We ran HISS on O-vacancy defect near the interface of an amorphous SiO2 film on amorphous InGaZnO4 (distance to interface 1 = 3.3 Å, in a-InGaZnO4, nearest neighbors 1 × Ga, 1 × In, 2 × Zn) (remark: one site in one model; a metastable level in HSE06; the glass itself may hold the carrier; includes a wider rearrangement of the stack; the same calculation in HSE06 missed its lab check) and found that its ε(+1/0) − E_VBM, a-InGaZnO4 is 3.16 eV.